Within r2SCAN, Sn-119 Moessbauer spectrometry of orthorhombic Sr7SnN6 (Pbcn, orthorhombic) is found to have a tin isomer shift referenced to SnO2 or CaSnO3 of 1.02 mm/s, a quadrupole splitting ΔE_Q of Sn of -0.19 mm/s, a V_zz(Sn) of 2.34 ×10²¹ V/m² and an asymmetry parameter η of the Sn EFG tensor of 0.10.
Within r2SCAN, Sn-119 Moessbauer spectrometry of tetragonal MgAg7In2Sn2 (I4/mmm, tetragonal) is found to have a tin isomer shift referenced to SnO2 or CaSnO3 of 2.65 mm/s, a quadrupole splitting ΔE_Q of Sn of 0.64 mm/s, a V_zz(Sn) of -7.71 ×10²¹ V/m² and an asymmetry parameter η of the Sn EFG tensor of 0.02.
Sn-119 Moessbauer spectrometry of rhombohedral HfSnS2 (R-3m, rhombohedral) was studied in r2SCAN, where its tin isomer shift referenced to SnO2 or CaSnO3 equals 3.22 mm/s, its quadrupole splitting ΔE_Q of Sn equals -1.60 mm/s, its V_zz(Sn) equals 19.3 ×10²¹ V/m² and its asymmetry parameter η of the Sn EFG tensor equals 0.00.
Sn-119 Moessbauer spectrometry of rhombohedral K2AgSn3S8 (R3m, rhombohedral) was studied in r²SCAN+rVV10, where its tin isomer shift referenced to SnO2 or CaSnO3 equals 1.10 mm/s, its quadrupole splitting ΔE_Q of Sn equals -0.41 mm/s, its V_zz(Sn) equals 4.99 ×10²¹ V/m² and its asymmetry parameter η of the Sn EFG tensor equals 0.07.